Calculated properties

When the In$_\text{Ga}$-Li$_\text{i}$ complex in monoclinic gallium oxide is calculated with HSE06, the complex binding energy for In$_\text{Ga}^{0}$ + Li$_\text{i}^{1+}$ -> (In$_\text{Ga}$–Li$_\text{i}$)$^{1+}$ (positive = bound) is 0.10 eV.